{"formula": "TaNbCrMn", "sg": "P4mm", "xc": "r²SCAN", "d ln M/d ln V": 4.19, "bulk modulus under hydrostatic loading [GPa]": 218}
{"formula": "Sc₂CoPt₃Si₄", "sg": "P4̄m2", "xc": "r²SCAN", "d ln M/d ln V": 12.0, "bulk modulus under hydrostatic loading [GPa]": 156}
{"formula": "La₂GaSi", "sg": "Amm2", "xc": "r²SCAN", "d ln M/d ln V": 0.58, "bulk modulus under hydrostatic loading [GPa]": 59.5}
{"formula": "CoIr₂Zn", "sg": "R3m", "xc": "r²SCAN", "d ln M/d ln V": 0.76, "bulk modulus under hydrostatic loading [GPa]": 254}